At the TASK level, an O vacancy near the interface of amorphous SiO2 on amorphous InGaZnO4 (model 2) (0.4 Å into the amorphous SiO2 from interface 1, at a site bonded to 2 In + 1 Si) (remark: one site in one model; a metastable level in HSE06; includes a wider rearrangement of the stack; the same calculation in HSE06 missed its lab check) shows a transition level above valence band of amorphous InGaZnO4 (+2/+1) of 1.00 eV and a transition level above valence band of amorphous InGaZnO4 (+1/0) of 0.63 eV.
At the PBE0-D3(BJ)/SMD//B3LYP-D4 with no outer waters level, the aqueous conversion of [MoOF2(OH)2]⁻ (distorted trigonal bipyramidal, doublet) to [MoOF2(OH)2(H2O)]⁻ (octahedral, doublet) (mass-balanced with liquid-phase water) (remark: not checked against measurements) shows a standard Gibbs energy change at 25 °C of 14.4 kJ/mol.
According to r²SCAN-D4//ωB97X-D3(BJ), gaseous Ni(CO)2(NH3) (name: amminedicarbonylnickel) (remark: not checked against measurements; the double hybrid and the other functionals disagree) has a vertical ionization energy of 7.58 eV and an adiabatic ionization energy of 7.26 eV.
According to ωB97M-V//r²SCAN+rVV10, Hf(OtBu)4 adsorbed on amorphous HfO2 with 6.7 OH per nm² (coverage 0.42 per nm², intact) (remark: not checked against measurements; one small patch, and a learned potential made the glass) has an adsorption energy (negative if bound) of -2.72 eV.
According to ωB97X-D3(BJ), gaseous MoCl3I (name: trichloroiodomolybdenum) has a Hirshfeld charge on the Mo atom of 0.54 e, a Hirshfeld charge on each Cl atom of -0.15 e, a Hirshfeld charge on the I atom of -0.08 e, a Hirshfeld spin population on the Mo atom of 1.54, a Hirshfeld spin population on each Cl atom of 0.11 and a Hirshfeld spin population on the I atom of 0.13.
According to ωB97M-V/C-PCM//B3LYP-D4, the aqueous cleavage of the Ge-H bond of GeH(GeH3)2-H (a cluster model of germanium) by HF2⁻ with NH4⁺ (3 further explicit waters, etchant at 1 mol/L, its parts already together, direct path with no adduct) (remark: this method missed its lab check) has a Gibbs energy of the reactant complex relative to the separated reactants (25 °C) of 45.1 kJ/mol, a Gibbs energy of the transition state relative to the separated reactants (2 Ge-F bonds form, Ge-H breaks and H transfer, 25 °C) of 146.0 kJ/mol and a Gibbs energy of the product complex relative to the separated reactants (25 °C) of 26.3 kJ/mol.
According to CCSD(T)//ωB97X-D3(BJ), gaseous HNO (name: nitroxyl) (remark: not checked against measurements) has a vertical ionization energy of 10.44 eV, an adiabatic ionization energy of 10.15 eV, an adiabatic electron affinity of 0.30 eV and an anion vertical detachment energy of 0.55 eV.
At the r²SCAN level, a freestanding 0.75 nm (100) film of RuAl in Pm-3m (5 atomic planes, both outermost planes Al, [011] transport at 300 K) (remark: not checked against measurements) shows a ballistic conductance per width of 4.58 G₀/nm, a ballistic conductance per cross-sectional area of 0.476 ×10¹⁵ S/m², a ratio to the bulk's ballistic conductance per area of 0.349 and a ratio to the bulk's conductivity (at the same constant relaxation time) of 0.454.
At the r²SCAN-D4//ωB97X-D3(BJ) level, the unimolecular decomposition of NbF5(NH3)(g) to NbF4(NH3)(g) and F(g) (remark: not checked against measurements) shows a bond dissociation energy at 0 K of 5.71 eV.
According to transition-state theory on optB88-vdW//r²SCAN+rVV10, tetrakis(dimethylamido)hafnium adsorbed on a full inhibitor layer of butylphosphonic acid (bound by BuPO3H2 + OH* → PC4H10O3* + H2O; 5.6 per nm²), less one molecule per cell, on Cu2O(100) with 5.6 bridging OH per nm² (a model of copper's native oxide) (1.43 nm² cell) (remark: not checked against measurements; the reference layer relaxed to a lower form; with estimated vibrations) has a log10 of the rate constant of molecular desorption in s⁻¹ (150 °C) of 8.4, a log10 of the rate constant of molecular desorption in s⁻¹ (250 °C) of 10.5 and a log10 of the rate constant of molecular desorption in s⁻¹ (350 °C) of 11.9.
According to PBE0-D3(BJ)//ωB97X-D3(BJ), dissociative ionization of gaseous CF by electron impact to give C + F⁺ + 2 e⁻ (remark: not checked against measurements) has a thermochemical threshold energy at 0 K of 23.18 eV.
According to r²SCAN ΔSCF on r²SCAN+rVV10 geometries, an O atom (bonded to C and Si; one of 2 alike) of intact adsorbed Si(OEt)4 on adsorbate-free Ir(111) (surface concentration Γ = 0.98 nm⁻²) (remark: its lab check passed, but had no case like this) has a core-level O 1s binding energy (from the Fermi level, calibrated to one measured line) of 532.18 eV.
At the r²SCAN level, a Si dangling bond with two C back-bonds and one N back-bond near the nitridated SiO2/4H-SiC(11-20) interface (0.6 Å into the 4H-SiC from interface 1, total charge 0, reaction: Si-H + H′2 → Si-H′ + HH′) (remark: one path at one site in one model; an end point may not be fully relaxed; the same calculation in HSE06 missed its lab check) shows an energy of the initial state relative to the neutral passivated site alone and H2 in the gas of 0.48 eV, an energy of the transition state relative to the neutral passivated site alone and H2 in the gas of 2.57 eV and an energy of the final state relative to the neutral passivated site alone and H2 in the gas of 0.80 eV.
According to r²SCAN ΔSCF on r²SCAN+rVV10 geometries, an O atom (in a molecule with no bond to the surface; bonded to C; accepting 2 H bonds from O) of intact adsorbed butanal on SiO2 (amorphous, 4.1 surface OH per nm²) (surface concentration Γ = 0.69 nm⁻²) (remark: not checked against measurements; one small patch, and a learned potential made the glass; the surface is metastable, as it has a lower form; at best metastable, as a reacted form is lower) has a core-level O 1s binding-energy shift (relative to O bonded to C in gaseous butanal) of 0.46 eV, an initial-state part of the O 1s shift (relative to O bonded to C in gaseous butanal) of 1.50 eV and a final-state (screening) part of the O 1s shift (relative to O bonded to C in gaseous butanal) of -1.04 eV.
At the r²SCAN level, O interstitial in a metal–insulator–metal stack of amorphous HfO2 with Ru(0001) electrodes (3.5 angstrom beneath interface no. 1 within the electrode, 10.5×10¹³ per square centimetre) (remark: one site in one model; not checked against measurements) shows a formation energy at the electrode's Fermi level (against O2 molecules) of 0.92 eV.
At the transition-state theory on ωB97M-V//r²SCAN+rVV10 level, the reaction N-H* + GeCl4 → N-GeCl3* + HCl on amorphous Si3N4 film surface with NH2 and NH site densities of 4.3 and 4.3 nm⁻², respectively (A = 1.16 nm², P = 10 Pa) (remark: r2SCAN+rVV10 missed its lab check on sticking probabilities; its edge-sharing tetrahedra may be unusually reactive; one patch of a glass that a learned potential made; the adsorbed by-product has given its proton to another atom; the slab has a lower form) shows a log10 of the reverse rate constant in s⁻¹ (250 °C) of 10.2.
At the r²SCAN-D4//ωB97X-D3(BJ) level, the gas-phase dissociative ionization e⁻ + PHMe → PMe + H⁺ + 2 e⁻ (remark: not checked against measurements) shows a thermochemical threshold energy at 0 K of 16.75 eV.
According to PBE0-D3(BJ)//ωB97X-D3(BJ), the gas-phase ion-pair formation e⁻ + PtMe2(cod) → PtMe(cod)⁺ + CH3⁻ + e⁻ (cod: 1,5-cyclooctadiene) (remark: not checked against measurements) has a thermochemical threshold energy at 0 K of 8.91 eV.
According to rev-vdW-DF2, the band of the symmetric C-H stretch of CH3 bonded to C (one mode per cell) at the reacting site after the step EtSH → SEt* + H* (EtSH dissociates at a bond to H) on adsorbate-free Ru(0001) (1.0 nm² surface cell) (remark: such values missed their lab check in r2SCAN+rVV10; the product may have lower forms) has a harmonic wavenumber of 2933 cm-1.
According to rev-vdW-DF2, one Re atom on a free-standing 1H-TaS2 sheet with an isolated Ta vacancy (remark: not checked against measurements; the top is a crossing of two electronic states; a trap on the path costs more to leave; leaving the opening costs more) has a barrier to pass through the sheet from where it lands of 0.02 eV.
At the harmonic transition-state theory on optB88-vdW//rev-vdW-DF2 level, the reaction SiF3N(CH3)2* → SiF2N(CH3)2* + F* on Si-terminated Mo3Si(110) (remark: the same calculation in rev-vdW-DF2 missed its lab check on barriers; the barrier may be too low, as DFT didn't follow the whole path; DFT didn't follow the whole path) shows a log10 of the forward rate constant in s⁻¹ (200 °C) of 6.2, a log10 of the forward rate constant in s⁻¹ (300 °C) of 7.0, a log10 of the forward rate constant in s⁻¹ (400 °C) of 7.5, a log10 of the backward rate constant in s⁻¹ (300 °C, per site at unit coverages) of 1.7 and a log10 of the reaction probability per collision from the gas (300 °C) of -4.8.
At the r²SCAN+rVV10 level, Lu-doped wurtzite Al0.75Sc0.25N with Lu on 2.08% of cation sites (σ = 0, Al35Sc12LuN48 SQS (one configuration), homogeneous P reversal, wurtzite → h-BN-like → inverted wurtzite) shows a volume per cation site (at the transition state) of 21.61 Å³, a c/a ratio (at the transition state) of 1.291 and a computed band gap (at the transition state) of 2.26 eV.
According to r²SCAN with HSE06 band edges, Si-site C (C_Si) in zinc-blende GeSi (growth conditions chosen to minimise the dopant's formation energy, chemical potentials of -0.59 eV (C) and 0 eV (Si) referenced to the elements) (remark: not checked against measurements) has a formation energy with Fermi level at valence band top (charge 0) of 2.99 eV and a formation energy with Fermi level in mid gap of 2.99 eV.
At the r²SCAN+rVV10 level, polar orthorhombic (Pca21) HfO2 with Ba on 3.12% of the cation sites and compensating vacancies on 1.56% of the O sites ((111) film at +3% biaxial strain, one quasi-random Hf31BaO63 cell, uniform polarization reversal with the polar and spacer layers swapping roles) (remark: this method missed its lab check; real films switch at far lower fields) shows an intrinsic coercive field from the path's steepest slope (forward) of 9.5 MV/cm and an intrinsic coercive field from the path's steepest slope (backward) of 9.6 MV/cm.